Computed values

1. K2Zn3O4 (space group C2/c), at 300 K: r2SCAN meta-GGA median MFP of heat-carrying phonons 14 nm, thermal-conductivity-weighted median phonon group velocity 2.3 km/s, median heat-carrier lifetime 6.1 ps
2. D022 NbPd3, absolute temperature 300 K: r2SCAN meta-GGA median MFP of heat-carrying phonons 15 nm, thermal-conductivity-weighted median phonon group velocity 2.0 km/s, median heat-carrier lifetime 8.6 ps
3. ZnGa2TeSe3 (space group P1), absolute temperature 300 K: r²SCAN+rVV10 median MFP of heat-carrying phonons 96 nm, thermal-conductivity-weighted median phonon group velocity 2.1 km/s, median heat-carrier lifetime 42 ps
4. Ag3TaTe4 (space group P-43m), at 300 K: r²SCAN+rVV10 median MFP of heat-carrying phonons 92 nm, thermal-conductivity-weighted median phonon group velocity 1.1 km/s, median heat-carrier lifetime 70 ps
5. AgZn2AlS4 (space group I-42m), absolute temperature 300 K: r2SCAN meta-GGA median MFP of heat-carrying phonons 100 nm, thermal-conductivity-weighted median phonon group velocity 2.2 km/s, median heat-carrier lifetime 43 ps
6. RuN2 (space group Pnnm), absolute temperature 300 K: r2SCAN meta-GGA median MFP of heat-carrying phonons 71 nm, thermal-conductivity-weighted median phonon group velocity 4.1 km/s, median heat-carrier lifetime 16 ps
7. YBiOS2 (space group P4/nmm), absolute temperature 600 K: r²SCAN+rVV10 median MFP of heat-carrying phonons 4.2 nm, thermal-conductivity-weighted median phonon group velocity 2.6 km/s, median heat-carrier lifetime 1.8 ps
8. NiCoF4 (space group Cmmm), absolute temperature 600 K: r²SCAN+U median MFP of heat-carrying phonons 7.6 nm, thermal-conductivity-weighted median phonon group velocity 2.9 km/s, median heat-carrier lifetime 2.2 ps